Q: What does r2SCAN meta-GGA give for monoclinic CoIr7Sc4 (C2/m, No. 12) (remark: doubtful: it includes the strain energy of another functional's geometry)?
A: The heat of formation is -0.76 eV/atom.

Task: estimate the GGA-PBEsol result for triclinic AsGa3In2N4 (P1, No. 1) (+0.8% uniaxial strain parallel to [001]).
Answer: d_max from As to its first coordination shell 2.517 angstrom and mean ε_trans -0.219 %